When the reaction As-As + HF → As-F + H-As of one molecule with one As-As bond in As2Se3 with an amorphous structure (at one 2.57 Å bond picked for a low product, with the attacked As bonded to 2 Se and 1 As, and the leaving As to 2 Se and 1 As at angles of 97° and 98° to the bond) is calculated with r²SCAN on r²SCAN+rVV10 geometries (remark: barely checked against measurements; a learned potential made the glass; other bonds change too; probably about 0.2 eV too low, to judge by coupled cluster on molecules; a higher saddle may lie on the way), the barrier height ΔE‡ relative to the infinitely separated molecule and glass is 1.61 eV and the activation energy E_a from the lowest-energy pre-reaction state at the bond is 1.79 eV.
When the etch step (*O)3Si(OH) + HF(g) + HF(g) → (*O)3SiF + HF(g) + H2O(g) (HF replacing OH, with a second HF as the proton's relay) on α-quartz SiO2(10-10) with 7.6 vicinal silanols per 100 Å² (1.31 nm² cell) is calculated with HSE06-D3(BJ)//r²SCAN+rVV10 with a ωB97M-V cluster correction (remark: r2SCAN+rVV10 missed its lab check on barriers), the relative TS energy (separated reactants = 0) is -0.02 eV.
We ran rev-vdW-DF2//r²SCAN+rVV10 on the ligand transfer O* + NbCl5 → O-NbCl4* + Cl*, which hands Cl to a top Al atom (originally bonded to 3 O) on bare amorphous Al2O3 (1.11 nm² cell) (remark: not checked against measurements; a higher saddle may lie on the way; one patch of a glass that a learned potential made) and found that its transition-state energy vs. reactants at infinite separation is -1.69 eV and its energy barrier for the back reaction is 0.37 eV.
We ran RPBE//r²SCAN+rVV10 on the etch step (*N)3SiF + HCl(g) → (*N)2SiClF + *NH (HCl breaking the Si-N back bond) on β-phase Si3N4 (10-10) surface functionalized with NH2 at 4.5 groups/nm² and NH at 4.5 groups/nm² (1.32 nm² cell) (remark: r2SCAN+rVV10 missed its lab check on barriers; a higher saddle may lie on the way) and found that its relative TS energy (separated reactants = 0) is 1.29 eV and its energy barrier for the reverse reaction is 0.36 eV.
When the reaction Si-H + H2 → Si-H + H2 of one molecule with one Si-H bond in hydrogenated amorphous silicon carbonitride (SiCN:H) with 21% H (modelled as Si46N32C26H28) (at one 1.49 Å bond picked as typical, with the attacked Si bonded to 1 H, 2 N and 1 C, and the leaving H to 1 Si) is calculated with r²SCAN on r²SCAN+rVV10 geometries (remark: barely checked against measurements; the glass is a bond-switching model; other bonds change too; this glass's gap and easiest reactions may be those of defects; probably about 0.2 eV too low, to judge by coupled cluster on molecules), the barrier height ΔE‡ relative to the infinitely separated molecule and glass is 2.61 eV and the activation energy E_a from the lowest-energy pre-reaction state at the bond is 2.66 eV.
When the reaction Ge-S + H2S → Ge-SH + H-S of one molecule with one Ge-S bond in GeS2 with an amorphous structure (at one 2.21 Å bond picked as typical, with the attacked Ge bonded to 4 S, and the leaving S to 2 Ge at an angle of 98° to the bond) is calculated with r²SCAN+rVV10 (remark: barely checked against measurements; a learned potential made the glass; probably about 0.2 eV too low, to judge by coupled cluster on molecules), the barrier height ΔE‡ relative to the infinitely separated molecule and glass is 1.36 eV and the activation energy E_a from the lowest-energy pre-reaction state at the bond is 1.04 eV.
We ran rev-vdW-DF2//r²SCAN+rVV10 on the etch step (*Ge)(*Si)(*SiCl)GeCl + Cl(g) → (*Ge)(*SiCl)GeCl2 + *Si• (Cl• breaking the Ge-Si back bond, from the Ge side) on Si0.5Ge0.5(100)-(2×1) with its dimer atoms each bearing one Cl (at a site where one Ge atom starts bonded to Cl at 2.16, Si at 2.41, Si at 2.47, Ge at 2.44 Å, 1.22 nm² cell) (remark: r2SCAN+rVV10 missed its lab check on barriers; its electronic state is in doubt; one random arrangement of the alloy; other bonds change too; semilocal DFT tends to lower or remove radicals' barriers; the saddle may be that of another motion; without the halogen atom's spin-orbit coupling) and found that its transition-state energy vs. reactants at infinite separation is -0.30 eV.
We ran r²SCAN+rVV10 on the reaction Si-O + CH3OH → Si-OCH3 + H-O of one molecule with one Si-O bond in amorphous Si2N2O (at one 1.63 Å bond picked for a low transition state, with the attacked Si bonded to 3 O and 1 N, and the leaving O to 2 Si at an angle of 122° to the bond) (remark: barely checked against measurements; a learned potential made the glass; probably about 0.2 eV too low, to judge by coupled cluster on molecules; the attacked bond doesn't fully break) and found that its barrier height ΔE‡ relative to the infinitely separated molecule and glass is -0.12 eV and its activation energy E_a from the lowest-energy pre-reaction state at the bond is 0.58 eV.